* tetragonal palladium copper arsenide Pd$_{6}$CuAs (I4/mmm), (100) face, 4.0 Å film: r²SCAN work function 4.89 eV
* cubic PdHg intermetallic (P2$_{1}$3), (001) face, 7.8 Å film: WC work function 3.98 eV
* tetragonal Ta$_{3}$NbMn$_{2}$ intermetallic (P4/mmm), (110) face, 8.7 Å film: r²SCAN work function 4.56 eV
* Hf2S3Te (Pm), sheet, 2 layers: rVV10 (remark: doubtful) work function 5.06 eV
* tetragonal AuCu$_{4}$ intermetallic (I4/mmm), (101) face, 10.7 Å film: PBEsol work function 4.72 eV
* tetragonal Ti$_{3}$Ir$_{2}$Pd intermetallic (P4/mmm), (101) face, 11.1 Å film: LDA work function 3.85 eV
* Mo$_{2}$SSe$_{2}$Te, Sb substitutional on Se (site 2 of 2) in a sheet, 1 in 12: HSE06 (remark: doubtful) work function 4.89 eV
* CaLaPdAu intermetallic, (110) slab, about 10 Å thick: PBEsol work function 2.78 eV
* trigonal HfNiAuAl intermetallic (P$\bar{3}$m1), (10$\bar{1}$0) face, 3.7 Å film: TM work function 3.97 eV
* cubic titanium gallium carbide Ti$_{6}$Ga$_{2}$C (Fm$\bar{3}$m), (111) face, 14.0 Å film: r²SCAN (remark: doubtful) work function 4.16 eV
* orthorhombic NbRh intermetallic (Pmma), (110) face, 3.7 Å film: HSE06 work function 3.84 eV
* Y3Rh2Sn (P4/mmm), (110) surface, 9.5 Å film: PBEsol work function 3.58 eV